Computed values

Crystal & System & Functional & Remark & Arrhenius activation energy of the reaction from the adsorbed state (250 °C) [eV] & Log10 of the prefactor of the reaction from the adsorbed state in s⁻¹ (250 °C) & Log10 of the rate constant of the reaction from the adsorbed state in s⁻¹ (250 °C) & Log10 of the reverse rate constant in s⁻¹ (250 °C) & Log10 of the forward rate per site in s⁻¹, ignoring the reverse reaction (250 °C) \\
\hline
non-crystalline SiO$_2$ with 4.1 surface OH groups per square nanometer & reaction O-H* + butanal → O-(butanal·H)*, 1.45 nm² supercell, gas pressure 10 Pa & transition-state theory on r2SCAN+rVV10 & this method missed its lab check on sticking probabilities; one patch of a glass that a learned potential made; the slab has a lower form & 1.12 & 12.4 & 1.5 & 6.7 & -1.6 \\